Computed values

BaPtSn₃ (space group I4mm), neutral platinum on the tin site (9-fold site), 25-atom cell / rev-vdW-DF2 / density of states N(E) averaged over approximately EF ± 0.4 eV 0.392 states/eV per atom
Pd₅Sn (space group Cmmm), neutral tin on the palladium site (site 1 of 3), 36-atom cell / r²SCAN / density of states N(E) averaged over approximately EF ± 0.4 eV 0.557 states/eV per atom
Cr3MnGa2 (space group P4mm), neutral Ga-on-Mn antisite, 24-atom cell / rMS-RPBEl (remark: doubtful) / density of states N(E) averaged over approximately EF ± 0.4 eV 0.480 states/eV per atom / spin polarisation near the Fermi level -1.91 % / total magnetization of the cell 7.172 μ_B / maximum local spin moment 2.249 μ_B
C15 Ni₂Sc, substitutional zinc on the nickel site, 3.12% Zn / HSE03 / density of states N(E) averaged over approximately EF ± 0.4 eV 0.563 states/eV per atom
Cu₂SiTe₄ (space group P-42m), substitutional antimony on the copper site, 1 in 8 / r2SCAN+SOC / density of states N(E) averaged over approximately EF ± 0.4 eV 0.508 states/eV per atom
Ca2Ir3PdGe4 (space group P-4m2), neutral Pd-on-Ca antisite, 30-atom cell / GGA-PBEsol / density of states N(E) averaged over approximately EF ± 0.4 eV 0.420 states/eV per atom
A15 GeV₃, substitutional sodium on the germanium site, 1 in 8 / r²SCAN / density of states N(E) averaged over approximately EF ± 0.4 eV 1.134 states/eV per atom
Ca₆InO₈ (space group Fm-3m) / AM05 / density of states N(E) averaged over approximately EF ± 0.4 eV 0.707 states/eV per atom
Hf₂N₇Ti₅ (space group R-3m), substitutional oxygen on the nitrogen site (site 1 of 4), 14.3% O / r²SCAN / density of states N(E) averaged over approximately EF ± 0.4 eV 0.389 states/eV per atom
Ba₂NiSi₃ (space group P-62m), substitutional gallium on the silicon site (site 1 of 2), 1 in 18 / r²SCAN / density of states N(E) averaged over approximately EF ± 0.4 eV 0.358 states/eV per atom
Ga₂PtRh₃ (space group P2/m) / GGA-PBEsol / density of states N(E) averaged over approximately EF ± 0.4 eV 0.696 states/eV per atom
Hf2Zr7 (space group P-62m), Ta substituting for Zr (11-fold site), 1 in 21 / HISS / density of states N(E) averaged over approximately EF ± 0.4 eV 0.771 states/eV per atom
Ru2Pt5AgAl7 (space group Cm), neutral Pt vacancy (site 5 of 5), 45-atom cell / MS1 / density of states N(E) averaged over approximately EF ± 0.4 eV 0.458 states/eV per atom
Ca₂In₂Mg₃ (space group P-1) / HSE / density of states N(E) averaged over approximately EF ± 0.4 eV 0.453 states/eV per atom
Zr2FePt9 (space group P4/mmm), neutral Fe-on-Pt antisite (site 1 of 4), 24-atom cell / GGA-PBEsol (remark: not the ground state) / density of states N(E) averaged over approximately EF ± 0.4 eV 0.517 states/eV per atom / spin polarisation near the Fermi level -32.53 % / total magnetization of the cell 12.55 μ_B / maximum local spin moment 3.352 μ_B
TaWS2Se2 (space group P3m1), Mo substituting for W, 1 in 4 / vdW-DF-cx / density of states N(E) averaged over approximately EF ± 0.4 eV 0.363 states/eV per atom